At the r²SCAN level, cleavage through a sheet of Bi on Mo sites in the (100) plane of Mo (space group Im-3m) (2.52 Bi per nm² or 1 per 4 primitive cells of the plane, neutral cell, cut between atomic planes 1.58 Å apart) (remark: this method missed its lab check; r2SCAN probably overstates the clean faces' magnetism) shows a change in relaxed cleavage energy per bismuth atom (energy of segregation from the crystal to the cleaved surface, negative means embrittlement) of -4.50 eV and a relative shift of the relaxed separation work from the pure-crystal value of -26.7 %.